| compound | symmetry | functional | result |
|---|---|---|---|
| Hg3AsS4Cl | P63mc | DFT-r2SCAN | hole effective mass in the ab plane 8.0 m0; hole effective mass along [001] 0.78 m0 |
| Nb₂CoPd | P4/mmm, No. 123 | DFT-r2SCAN | 400–700 nm absorption cross section per volume of a sphere in water in the small-particle limit 13 μm²/μm³; 700–1350 nm absorption cross section per volume of a sphere in water in the small-particle limit 3.4 μm²/μm³ |
| Mn₄AlGe | Pmc2₁, No. 26 | DFT-r2SCAN | logarithmic volume derivative of the magnetic moment 0.90; incompressibility K 80.6 GPa |
| Ni₃TeO₆ | P2₁/c, No. 14 | r2SCAN+U | number of electrons in occupied 2p states per O atom 5.1; occupied O 2p band center relative to the valence band maximum -3.20 eV |
| AgPb2US5 | Cmc21 | r2SCAN+rVV10 | cell volume per atom 24.6 Å³ per atom |
| MgNbNi₂Sn₂ | R3m, No. 160 | DFT-r2SCAN | cell volume per atom 18.1 Å³ per atom |
| CaMg₈Al₄ | I4/mmm, No. 139 | DFT-r2SCAN | cell volume per atom 21.5 Å³ per atom |
| YZr₅N₆ | C2/m, No. 12 | DFT-r2SCAN | Fermi-level density of states 0.31 per eV per atom |